When B2TaNbO8 (I-4m2) is calculated with optB86b-vdW (remark: doubtful: it includes the strain energy of another functional's geometry), the energy relative to the composition-weighted average of BNbO4 and BTaO4 in their I41/amd forms is 0.025 meV/atom.